| compound | symmetry | case | theory | remark | electron affinity [eV] |
|---|---|---|---|---|---|
| F6PbPd | R-3m, #166 | (11-20) slab, 3.7-Å-thick slab | HSE12s | - | 6.14 |
| BaBr3Rb | Pmmn, #59 | (1 0 0) slab, 7.3-Å-thick slab | r²SCAN | - | 1.16 |
| Ba2AuN | R3m | (11-20) surface, 7.9 Å film | HSE06 | - | 1.60 |
| BaCaZnAs2 | Cmc21 | (110) surface, 8.4 Å film | r²SCAN | - | 1.62 |
| BaMnF4 | Cmc21 | (010) surface, 7.5 Å film | PBEsol | not the ground state | 2.13 |
| Cl6InNiRb | P312, #149 | (11-20) slab, 9.5-Å-thick slab | HSE06 | - | 3.92 |
| Al3InP2Sb2 | R3m, #160 | (11-20) slab, 10.5-Å-thick slab | vdW-DF2 | - | 4.39 |
| Ge3O8Zn2 | - | slab model of the (100) surface, ~10 Å thick, indexed on the ordered crystal's axes, outermost Zn replaced by Mg | PBEsol | - | 2.63 |
| Ca2O6PbSn | P21/c, #14 | (0 1 0) slab, 5.8-Å-thick slab | HSE06 | - | 3.87 |
| Pb6S5 | C2/m, #12 | (1 1 0) slab, 5.9-Å-thick slab | r²SCAN | - | 3.00 |
| MgTl2SiTe4 | I-42m | (100) surface, 12.5 Å film | HISS | - | 4.66 |
| ClKORb2 | Cmcm, #63 | (1 0 0) slab, 4.1-Å-thick slab | r²SCAN | - | 0.67 |
| N5Sc4Y | I4/m, #87 | (1 0 0) slab, 3.6-Å-thick slab | PBEsol | - | 2.52 |
| Na2AgCl3 | Immm | (001) surface, 11.7 Å film | HSE06 | - | 2.07 |
| Na2PtS2 | Immm, #71 | (0 1 0) slab, 9.9-Å-thick slab | HSE06 | - | 4.53 |
| Ga6SSeTe4 | Cm, #8 | freestanding sheet, 1 ML | rVV10 | doubtful | 4.10 |
| Cl3RbSn | P21/m, #11 | (1 0 0) slab, 22.0-Å-thick slab | vdW-DF3-opt2 | - | 2.79 |
| HgPb2S3 | C2/m, #12 | (1 0 0) slab, 6.0-Å-thick slab | LDA | - | 4.68 |
| Ca4ZnO5 | I4 | (110) surface, 10.4 Å film | HISS | - | 0.87 |
| Ge3Se4 | C2/m, #12 | (0 1 0) slab, 5.6-Å-thick slab | HSE06 | doubtful: this k-mesh is coarse for a metal | 4.28 |
| Pb6STe5 | P-3m1, #164 | (10-10) slab, 3.9-Å-thick slab | LDA | - | 4.12 |
| Mg2Pb2Se3Te | P1, #1 | (0 1 0) slab, 10.4-Å-thick slab | HISS+SOC | doubtful: the cell's symmetry or starting geometry may have kept it from a lower structure | 4.11 |
| FMnO3Sr2 | P4/nmm, #129 | (1 0 0) slab, 7.6-Å-thick slab | HSE12s | not the ground state | 2.79 |
| Cd2HgO3 | Imm2, #44 | (0 1 0) slab, 10.8-Å-thick slab | r²SCAN | - | 5.50 |